Calculated properties

Formula & Symmetry & Case & Method & Cleavage energy [J/m^2] \\
\hline
hexagonal SnSSe & P6$_{3}$mc, no. 186 & two-dimensional structure, N = 4 layers & DFT-LDA & 0.20 \\
monoclinic GaInSeTe & Cm, no. 8 & two-dimensional structure, N = 2 layers & PBE+D3(BJ) & 0.31 \\
monoclinic MoNbS$_{3}$Se & Cm, no. 8 & two-dimensional structure, N = 2 layers & PBE+D3(BJ) & 0.62 \\
rhombohedral HfNI (hafnium nitride iodide) & R$\bar{3}$m, no. 166 & two-dimensional structure, N = 2 layers & PBE+D3(BJ) & 0.37 \\
rhombohedral indium gallium selenide (InGaSe$_{2}$) & R3m, no. 160 & two-dimensional structure, N = 3 layers & PBE+D3(BJ) & 0.33 \\
monoclinic Sn$_{4}$S$_{5}$Se$_{3}$ & Pm, no. 6 & two-dimensional structure, 1 layer thick & MACE-MPA-0+D3(BJ) (machine-learned potential) & 0.36 \\
Ga2SeS & P3m1 & sheet, 1 layer & PBE+D3(BJ) & 0.30 \\
monoclinic GaIn$_{5}$Se$_{4}$S$_{2}$ & Cm, no. 8 & two-dimensional structure, N = 2 layers & r²SCAN+D3(BJ) & 0.26 \\